{"compound": "Co", "space_group": "Fm-3m", "system": "(001) surface, 8.7 Å film", "method": "DFT (PBEsol)", "work function φ [eV]": 4.80, "lab value": "Co (fcc, Fm-3m): work function = 5 eV"}
{"compound": "ZnSnN2", "space_group": "#187", "method": "DFT (PBE)", "calculated band gap Eg [eV]": 0.00}
{"compound": "HfNb2CN2", "space_group": "#44", "method": "PET-OMat-S (machine-learned potential)", "mean atomic volume [Å³/atom]": 11.5}
{"compound": "CsLi2AuS2", "space_group": "#12", "method": "DFT (PBE)", "E_f [eV/atom]": -0.94}
{"compound": "monoclinic LiBO2 (010) surface", "system": "thickness t = 10.9 Å", "method": "r2SCAN meta-GGA", "E_surf [J/m2]": 0.70}
{"compound": "NaInTe2 (101) surface", "space_group": "#140", "system": "thickness t = 8.1 Å", "method": "DFT (PBE)", "conduction band minimum below the vacuum level [eV]": 3.82}
{"compound": "zinc-blende BSb", "method": "DFT-LDA", "Voigt–Reuss–Hill shear modulus [GPa]": 93.35, "modulus of elasticity (Hill average) [GPa]": 218.0, "elastic tensor component C11 [GPa]": 204.5, "elastic tensor component C12 [GPa]": 61.82, "elastic tensor component C44 [GPa]": 111.8, "polycrystalline Poisson's ratio ν (Hill average)": 0.168}
{"compound": "Ti2CO", "space_group": "#166", "method": "DFT (PBEsol)", "mean atomic volume [Å³/atom]": 9.8}
{"compound": "cubic K2PtBr6", "space_group": "Fm-3m", "system": "(111) surface, 18.3 Å film", "method": "r2SCAN meta-GGA", "E_vac − E_VBM [eV]": 6.52}
{"compound": "WZ AlAs (10-10) surface", "system": "thickness t = 13.9 Å", "method": "DFT (PBEsol)", "conduction band minimum below the vacuum level [eV]": 3.96, "lab value": "AlAs (zincblende, F-43m): electron affinity = 3.5 eV (298 K)"}
{"compound": "CdMg2ZnSe4", "space_group": "#111", "method": "WC", "orientationally averaged effective hole mass (harmonic average) [m_e]": 0.345, "Voigt–Reuss–Hill shear modulus [GPa]": 16.11, "modulus of elasticity (Hill average) [GPa]": 43.68, "ω_max(Γ) of the simulation cell [cm^-1]": 300.8, "polycrystalline Poisson's ratio ν (Hill average)": 0.355, "longitudinal wave velocity of the polycrystalline aggregate [km s⁻¹]": 4.096}
{"compound": "stishovite (SiO2)", "space_group": "#136", "system": "(110) facet, thickness t = 11.9 Å", "method": "DFT (PBEsol)", "conduction band minimum below the vacuum level [eV]": 4.01, "lab value": "SiO2 (phase not stated): electron affinity = 0.9 eV"}